Simulation summary

[HSE06] LuAcO3 [R-3c]: computed direct band gap = 5.26 eV, ρ = 9.73 g/cm^3, energy relative to competing phases = 35 meV/atom